Calculated properties

With HSE06, we obtain for magnesium sulfide (P63/mmc) a calculated bandgap energy of 4.10 eV.